Cu segregated to the coincidence interface between Ru(0001) and O-terminated alpha-quartz SiO2(0001), substituting on the most open Ru site, one solute atom per 0.82 nm², matched at 13:4 surface cells, rotated by 13.9°, SiO2 strained by -0.9% and -0.9%; r²SCAN (remark: not checked against measurements; an idealized interface, with no sites tried inside the SiO2); ΔE_seg (bulk Ru substitutional reference, negative = exothermic segregation) -0.93 eV
Cu at the (11-24)[1-100] symmetric tilt grain boundary of hcp Ru, substituting for Ru 1.2 Å from the boundary plane, one solute atom per 0.65 nm²; r²SCAN (remark: this method missed its lab check); ΔE_seg (bulk Ru substitutional reference, negative = exothermic segregation) -0.45 eV
interfacial Mo at coincident Ru(0001)/TaN(0001) (WC type, Ta-terminated), substituting on the most compressed Ru site, one solute atom per 1.01 nm², matched at 16:13 surface cells, rotated by 13.9°, TaN strained by 2.2% and 2.2%; r²SCAN (remark: not checked against measurements; an idealized interface, with no sites tried inside the TaN); ΔE_seg (bulk Ru substitutional reference, negative = exothermic segregation) 0.08 eV
Ni at the coincidence interface of Ru(0001) with Ti-terminated TiN(111), substituting on the most open Ru site, one solute atom per 1.01 nm², matched at 16:13 surface cells, rotated by 13.9°, TiN strained by 0.3% and 0.3%; r²SCAN (remark: not checked against measurements; an idealized interface, with no sites tried inside the TiN); ΔE_seg (bulk Ru substitutional reference, negative = exothermic segregation) -0.30 eV
W at the coincidence interface of Ru(0001) with bcc Ta(110), one solute atom per 0.76 nm², matched at 6:5 surface cells, rotated by 19.5°, Ta strained by 0.2% and -1.8%; r²SCAN (remark: not checked against measurements; an idealized interface, with no sites tried inside the Ta); energy change on moving the solute from a substitutional site in bulk Ru to the most stable segregation site -0.10 eV
Ta at the Ru(0001)/Si-terminated 3C-SiC(111) coincidence interface, one solute atom per 0.76 nm², matched at 4:3 surface cells, rotated by 30°, SiC strained by 1.4% and 1.4%; r²SCAN (remark: not checked against measurements; an idealized interface, with no sites tried inside the SiC); energy change on moving the solute from a substitutional site in bulk Ru to the most stable segregation site -0.90 eV
Ti at the coincidence interface of Ru(0001) with β-Si3N4(0001), substituting on the most open Ru site, one solute atom per 1.58 nm², matched at 25:3 surface cells, rotated by 30°, Si3N4 strained by 2.6% and 2.6%; r²SCAN (remark: not checked against measurements; an idealized interface, with no sites tried inside the Si3N4); ΔE_seg (bulk Ru substitutional reference, negative = exothermic segregation) -0.80 eV
Mo solute at the Ru(0001)∥BLG coincidence-lattice interface, one solute atom per 0.82 nm², matched at 13:16 surface cells, rotated by 13.9°, graphene strained by -1% and -1%; RPBE+D4 (remark: not checked against measurements; an idealized interface, with no sites tried inside the graphene); energy change on moving the solute from a substitutional site in bulk Ru to the most stable segregation site -0.35 eV